Calculated properties

compound & symmetry & system & theory & remark & result & measured \\
\hline
Nb2Ge & Pnma & - & DFT-r2SCAN & - & formation energy per atom -0.51 eV atom⁻¹ & - \\
AlWO$_{4}$F & C2/c & - & DFT-HSE06 & - & calculated direct gap E$_{g}$^dir 6.19 eV; calculated band gap with SOC 5.92 eV & - \\
K$_{23}$In(CN$_{2}$)$_{12}$ & P1 & - & B3LYP & - & magnetic moment per atom 0.00 μB per atom & - \\
TiNi$_{12}$In$_{2}$Ga$_{13}$ & F$\bar{4}$3m & - & r²SCAN+rVV10 & - & volume per atom 13.5 A^3/atom & - \\
LiTlBa$_{2}$Mg$_{4}$W$_{2}$O$_{8}$(PO$_{4}$)$_{4}$ & R3 & - & r²SCAN+rVV10 & - & theoretical density 5.10 g/cm³; cohesive energy of the solid 5.69 eV atom⁻¹ & - \\
Ba$_{2}$ScGaSnO$_{3}$ (101) surface & P4/nmm & - & DFT-r2SCAN & - & electron work function 2.84 eV & - \\
Li$_{2}$Zn$_{5}$TiS$_{8}$ (120) surface & P$\bar{4}$ & - & DFT-r2SCAN & - & surface energy per unit area 0.69 J/m2 & - \\
ilmenite NiTiO3 & R-3 & (10-14) surface, on: cation & DFT-r2SCAN & with the H2O split & ΔE$_{ads}$(H$_{2}$O) at a metal/metalloid cation site -1.29 eV; ΔΔE_ads(CO − H$_{2}$O) at a metal/metalloid ion site 0.47 eV & - \\
Cs$_{2}$RbBi$_{2}$Ta$_{3}$O$_{12}$ & P2$_{1}$/m & - & r²SCAN+rVV10 & - & calculated band gap 3.42 eV & - \\
Sc$_{6}$HfZr$_{2}$N$_{6}$ (10$\bar{1}$3) surface & P$\bar{3}$1m & - & r²SCAN+rVV10 & - & electron work function 3.58 eV & - \\
Se$_{3}$S (101) surface & C2 & - & r²SCAN+rVV10 & - & surface energy per unit area 0.21 J/m2 & - \\
K$_{3}$As$_{2}$ & P2$_{1}$ & - & r²SCAN+rVV10 & - & formation energy per atom -0.44 eV atom⁻¹ & - \\
stibiotantalite (TaSbO$_{4}$) & - & - & DFT-r2SCAN & - & theoretical density 7.48 g/cm³; E$_{compound}$ − E$_{competing}$ phases -37 meV atom⁻¹; cohesive energy of the solid 6.03 eV atom⁻¹ & density 7.46 g/cm³ (stibiotantalite) \\
NiSi & Immm & - & DFT-r2SCAN & - & magnetic moment per atom 0.00 μB per atom & - \\
CaPaBi$_{2}$ & R$\bar{3}$m & - & DFT-r2SCAN & the magnetic order is undecided & maximum on-site magnetic moment 1.07 μB; magnetization 0.00 T; energy change from FM to the most stable non-FM ordering -1 meV per magnetic atom & - \\
YCu2ScS4 & Pm & - & DFT-r2SCAN & - & G-modulus 39 GPa; Young's modulus 101 GPa & - \\
NaAlO$_{2}$ & Pna2$_{1}$ & - & DFT-HSE06 & - & magnetic moment per atom 0.00 μB per atom & - \\
IrSiP (110) surface & Pmn2$_{1}$ & - & DFT-r2SCAN & - & electron work function 5.07 eV & - \\
MgV$_{2}$Si$_{21}$O$_{48}$ & C2 & - & r²SCAN+rVV10 & - & G-modulus 36 GPa; Young's modulus 82 GPa & - \\
Pa2CBr & R-3m & - & r²SCAN+rVV10 & - & volume per atom 19.7 A^3/atom & - \\
BaZr2Ru3PtAl2 & P4/nmm & - & DFT-r2SCAN & - & theoretical density 8.18 g/cm³; E$_{compound}$ − E$_{competing}$ phases 71 meV atom⁻¹; cohesive energy of the solid 5.76 eV atom⁻¹; total DOS at the Fermi energy 0.37 per eV per atom & - \\
MgCdPtO4 & P1 & - & the study of doping limits (r²SCAN, against HSE06's band edges) & - & p-type doping limit relative to the valence band maximum 1.01 eV; depth of the n-type pinning level below the bottom of the conduction band 1.00 eV; min(n-type doping limit below CBM, p-type doping limit above VBM) 1.00 eV & - \\
ZnBeS$_{2}$ & Pmn2$_{1}$ & - & DFT-HSE06 & - & valence-band N$_{v}$*K* at the HSE06 level 4.6; smallest principal hole effective mass (HSE06) 0.28 m0; smallest HSE06-calculated vertical energy distance from the hole band to the next band near the VB edge 0.15 eV; assured N$_{v}$*K* for holes (HSE06) 3.4; assured hole density-of-states effective mass (HSE06) 1.45 m0 & - \\
TbScBr$_{3}$ & Pbam & - & r²SCAN+rVV10 & - & formation energy per atom -1.69 eV atom⁻¹ & - \\